Within rev-vdW-DF2, CO on O/Ir(211) at an O precoverage of 5.5 atoms/nm² (simulation cell of 1.09 nm² in the surface plane) is found to have a shortest C–Ir bond length between adsorbate and surface of 1.86 angstrom and an internal C-O bond length of the adsorbate of 1.15 angstrom.